{"compound": "cubic perovskite CaRbF₃", "method": "r2SCAN0", "net spin moment [μB per atom]": 0.00}
{"compound": "NaPbLaO4", "space_group": "Pmc21", "method": "r²SCAN", "net spin moment [μB per atom]": 0.00}
{"compound": "Tb2Mg7Ru", "space_group": "P4/mmm", "method": "PBEsol", "remark": "4f moments left out", "net spin moment [μB per atom]": 0.00}
{"compound": "CaVO3", "space_group": "C2/c", "method": "r2SCAN+U", "net spin moment [μB per atom]": 0.00}